compound, symmetry, system, method, remark, result
bare wurtzite ZnO(10-10), -, "Cl atom (bonded to Hf, and to Zn of the surface; one of 4 alike) of intact adsorbed HfCl4, coverage 0.75 per nm²", r²SCAN on r²SCAN+rVV10 geometries, -, "Cl Bader charge (ground state) -0.64 e; Bader charge on Cl in the core-hole state, including the charge of the hole 0.04 e; change in adsorbate Bader electron population from the ground state to the core-hole state (overestimates electron transfer) 0.26; initial-state ΔBE(Cl 2p3/2) range across like atoms (max − min) 0.08 eV"
TaSi2, P6222, "interstitial Cl, another low site, Cl next to 5 Si and 2 Ta, host Si displaced off the lattice sites, 0.87 Å from the nearest ideal Si site", DFT (r2SCAN), -, QTAIM atomic charge q(Cl) -1.02 e; volume of the Cl atom's Bader basin 14.7 Å³
single Cl atom inserted into amorphous Ta75Si25, -, "one cell, lowest-energy site, Ta neighbor distances 2.35, 2.38, 2.38, 2.40, 2.47, 2.48 Å", DFT (r2SCAN), "a most stable site has a host atom moved to another place, and a lower one may have been missed; a learned potential made the glass", Bader charge Q_B of chlorine -1.18 e; estimated partial volume per Cl atom 12.5 Å³; maximum atomic displacement in the host (occurring for Si) 1.95 angstrom
"Si(100)-(2×1), with one OH and one H on each dimer, and every OH on the same side of the row", -, "Cl atom (bonded to Sn; Cl-Sn 2.34 Å) of intact adsorbed SnCl4, coverage 0.85 per nm²", r²SCAN on r²SCAN+rVV10 geometries, "the surface is metastable, as it has a lower form; at best metastable, as a reacted form is lower; less sure, as electrons probably drifted into a level that the hole pulls down", "Bader charge on Cl in the core-hole state, including the charge of the hole 0.11 e; change in adsorbate Bader electron population from the ground state to the core-hole state (overestimates electron transfer) 0.28"